First-principles data

## orthorhombic Nb5Ru6Pd [Immm]
HSEsol results
calculated band gap: 0.00 eV

## cubic TaPdCu4 [F-43m], neutral Cu vacancy (V_Cu), 24-atom simulation cell
MS0 results
density of states within about 0.4 eV of the Fermi level: 0.429 states/eV per atom

## Zr4Nb2Fe3Zn3 [C2/m]
r²SCAN results
mean distance from Nb to its 12 nearest neighbours: 2.907 Å
mean distance from Zr to its 12 nearest neighbours: 2.924 Å

## Mg2NiAg [Fm-3m], Cu substituting for Ag, 1 in 8
r2SCAN+rVV10 results
density of states within about 0.4 eV of the Fermi level: 0.406 states/eV per atom

## tetragonal K2LiScCl6(1 0 0) slab [I4/m], slab thickness = 13.8 Å
MS0 results
electron affinity: 3.19 eV

## beta-MoGe2, substitutional Sr on the Mo site (Sr_Mo), 1 in every 9 substituted
HSE06 results
substitution energy: 4.03 eV

## tetragonal BaAuZn2Si [I4mm]
MS-PBEl results
density of states within about 0.4 eV of the Fermi level: 0.369 states/eV per atom

## Pd6Cu2Ge [P-62m]
HSE03 results
calculated band gap: 0.00 eV

## hexagonal LiY3 [P6_3/mmc]
r²SCAN results
density of states within about 0.4 eV of the Fermi level: 1.547 states/eV per atom

## AgSnBi [R-3m]
PBEsol results
density of states within about 0.2 eV of the Fermi level: 0.308 states/eV per atom

## Pb5Se2Te3 [Immm], S substituting for Se, 1 in 6
r²SCAN results
lattice constant a: 4.498 Å
lattice constant b: 6.414 Å
lattice constant c: 22.55 Å
mean distance from the doped site to its 6 nearest neighbours: 3.072 Å
change in volume per atom: -0.613 %

## orthorhombic Li2BF5 [Fddd], substitutional Ge on the B site (Ge_B), 1 in every 4 substituted
DD-r2SCANH results
calculated gap between filled and empty levels: 6.529 eV
net spin moment of the cell: 1 μB
largest spin moment on one atom: 0.417 μB